When cubic AgPd2Sn in F-43m, cubic is calculated with r2SCAN (remark: doubtful: it includes the strain energy of another functional's geometry), the formation energy per atom is -0.25 eV/atom.
When rhombohedral ordered Ge2.5Si0.5N4 in R-3m, rhombohedral is calculated with PBE (remark: doubtful: it includes the strain energy of another functional's geometry), the formation energy per atom is -0.08 eV/atom.
We ran r2SCAN+D3(BJ) on hexagonal Mo3SnS8 in P-6m2, hexagonal ((0001) plane strained biaxially by +0.5%) and found that its lattice parameter a is 3.290 Å, its c-axis length is 24.44 Å, its calculated density is 4.804 g/cm^3, its mean distance to the closest neighbouring atom is 2.451 Å, its minimum first-shell distance around Sn is 2.510 Å and its maximum first-shell bond length around tin is 2.510 Å.
We ran PBE on trigonal ordered Al0.5Ga0.5N in P3m1, trigonal (remark: without LO-TO splitting) and found that its top zone-centre optical mode is 685 cm⁻¹.
We ran PBE+D3(BJ) on trigonal Al4TeSe2S in P3m1, trigonal (-1.6% uniaxial strain parallel to [1-100]) and found that its avg. transverse strain ε_T is 0.352 %.
When tetragonal La2Fe3AuSi4 in P-4m2, tetragonal is calculated with PBE (remark: not the ground state), the near-Fermi-level density of states (DOS, window half-width ≈ 0.2 eV) is 0.696 states/eV per atom, the electron spin polarization in an energy window around E_F is 13.25 % and the largest local magnetic moment (spin contribution) is 1.314 μB.
We ran PBEsol on KSnF3 in Pm-3m and found that its harmonic mean of the directional hole effective masses is 0.209 m₀, its G_VRH is 13.62 GPa, its Hill-averaged Young's modulus is 37.05 GPa, its single-crystal elastic constant C11 is 90.08 GPa and its single-crystal elastic constant C12 is 21.06 GPa.
We ran LDA on Fe4CoMn2Ni in R3m and found that its volume is 10.3 Å³ per atom.